Computed values

DFT-HSE06 predicts that Pt substituting for Zr in Ruddlesden-Popper Ba2ZrO4 (space group I4/mmm) (1 in 5) has a theoretical maximum gap around the Fermi energy of 4.326 eV and a theoretical energy separation between the highest filled and lowest empty states of 4.326 eV.
DFT-HSE06 gives an As dopant on a Se site (AsSe) (site 3 of 3) in a sheet of Pt3TeS2Se3 (1 in 9) a theoretical maximum gap around the Fermi energy of 1.363 eV and a theoretical energy separation between the highest filled and lowest empty states of 0.000 eV.
GW (G0W0 from r²SCAN) gives Cs4FeO3 (space group P-1) a theoretical maximum gap around the Fermi energy of 1.429 eV and a theoretical energy separation between the highest filled and lowest empty states of 1.429 eV.
DFT-HSE06 predicts that a Te dopant on a Br site (TeBr) in Li2TlSbBr6 (space group R-3) (1 in 18) has a theoretical maximum gap around the Fermi energy of 1.910 eV, a theoretical energy separation between the highest filled and lowest empty states of 1.026 eV, a net spin magnetic moment per cell of 1 μB and a maximum spin magnetic moment on a single atom of 0.536 μB.